Cs₂LiSbI₆ (space group Fm3̄m); DFT-r2SCAN; mh* (harmonic average over directions): 1.005 m0